Fe3RhIr6 in P2_1/m by r²SCAN → formation energy -0.1 eV/atom
ZrIrSn in P-62c by r²SCAN → DOS at the Fermi level 0.42 per eV per atom